DFT results

Calculations on Ag substituting for Pd (next to 4 Au and 8 Pd) in Au1 Mg1 Pd6 (space group P4/mmm, No. 123) (1 in 24) with GGA-PBE yield an electronic DOS in a window of about ±0.4 eV centered on the Fermi energy of 0.800 states/eV per atom.

Calculations on a (111)-oriented surface of Ge1 Mn3 (space group Pm3̄m, No. 221) (8.3 Å film) with GGA-PBEsol (remark: doubtful) yield an electronic DOS in a window of about ±0.2 eV centered on the Fermi energy of 1.336 states/eV per atom and a spin polarization ratio near the Fermi energy of 18.17 %.

Calculations on As2 P1 Pd4 Sb1 Sr2 (space group P4mm, No. 99) with MS2 yield an electronic DOS in a window of about ±0.4 eV centered on the Fermi energy of 0.404 states/eV per atom.

Calculations on a (010)-oriented surface of As1 P1 Ti1 W1 (space group Imm2, No. 44) (9.9 Å film) with GGA-PBEsol yield a workfunction of 4.58 eV.

Calculations on a neutral In-on-Ga antisite in In3GaP4 (space group P-43m) (32-atom cell, from the pure elements) with GGA-PBEsol yield a defect formation enthalpy ΔH_f of 0.31 eV.

With revTPSS, we obtain for a neutral C vacancy in NbMoCN (space group P3m1) (36-atom cell) an electronic DOS in a window of about ±0.4 eV centered on the Fermi energy of 0.361 states/eV per atom.

With GGA-PBE, we obtain for a neutral Zn antisite on the Hg site (site 3 of 3) in Hg3 Mg1 S6 Zn2 (space group P3m1, No. 156) (36-atom cell) a mean radial displacement of the defect's first coordination shell (positive outward) of -0.186 Å and a largest displacement of a host atom of 0.193 Å.

Calculations on a two-dimensional crystal of ordered GaTe₀.₅Se₀.₅ (space group R3m, No. 160) (3 layers) with rVV10 (remark: doubtful) yield a CBM depth below vacuum of 4.33 eV.

Calculations on Co substituting for Al in AlNbO4 (space group Pnc2) (1 in 4) with r²SCAN yield a calculated maximum gap around the Fermi energy of 2.019 eV and a calculated occupied-unoccupied gap of 2.019 eV.

With GGA-PBEsol, we obtain for the (110) surface of TiRuO4 (space group I41md) (4.6 Å film) a CBM depth below vacuum of 6.15 eV.

With revPBE, we obtain for a neutral vacant Ga site (site 2 of 3) in As1 Ga1 In1 P1 (space group Pmm2, No. 25) (24-atom cell) a calculated maximum gap around the Fermi energy of 0.538 eV and a calculated occupied-unoccupied gap of 0.000 eV.

With PET-OMat-S (machine-learned potential), we obtain for Sb substituting for Ge in ordered Ge₀.₂₅Si₀.₇₅ (space group Pmc2₁, No. 26) (1 in 8) an energy of substitution of 0.79 eV.

With PBE+D3(BJ), we obtain for a (112̄0)-oriented surface of ordered Ba₀.₅Ca₀.₅F₂ (space group R3̄m, No. 166) (8.4 Å film) a CBM depth below vacuum of 0.94 eV.

Calculations on a (112̄0)-oriented surface of scandium aluminate (space group R3̄, No. 148) (7.5 Å film) with DFT-LDA yield a CBM depth below vacuum of 3.16 eV.

With MACE-MPA-0 (machine-learned potential), we obtain for Ga2AlAs3 (space group Cm) an average volume per atom of 23.6 Å³ per atom.

With PBE+D3(BJ), we obtain for Mo4S7Se (space group Cm) an E_f of -0.97 eV atom⁻¹.

Calculations on ordered AlP₀.₇₅As₀.₂₅ (space group R3m, No. 160) with PBE+D3(BJ) (remark: doubtful: it includes the strain energy of another functional's geometry) yield an E_f of -0.53 eV atom⁻¹.

Calculations on a (001)-oriented surface of Bi1 O2 Rb1 (space group C2/c, No. 15) (10.1 Å film) with GGA-PBE yield a CBM depth below vacuum of 2.15 eV.

With GGA-PBE, we obtain for a (110)-oriented surface of C1 Ge1 Si2 (space group Pmc2₁, No. 26) (15.1 Å film) an IP of 4.89 eV.

With GGA-PBEsol, we obtain for a (100)-oriented surface of Au1 Ni2 (space group C2/m, No. 12) (19.6 Å film) a workfunction of 5.25 eV.

With r²SCAN, we obtain for a neutral Mg antisite on the Mn site in ilmenite-type MgMnO₃ (40-atom cell) a total magnetization of the cell of 1.002 Bohr magnetons and a maximum site-projected spin moment of 2.789 Bohr magnetons.

With LAK, we obtain for β-sodium disulfide (space group P6₃/mmc, No. 194) a calculated maximum gap around the Fermi energy of 1.909 eV and a calculated occupied-unoccupied gap of 1.909 eV.

Calculations on the (11-20) surface of In2AlNP2 (space group P3m1) (3.8 Å film) with PBEsol+D3(BJ) (remark: doubtful: it includes the strain energy of another functional's geometry) yield an E_surf of 0.90 J/m^2.

Calculations on a sheet of Sc2SeTeS with GGA-PBEsol yield a mixing enthalpy ΔH_mix with respect to Sc₂SeTe₂ and Sc₂SeS₂ in the same 2D structure of 42.56 meV/atom.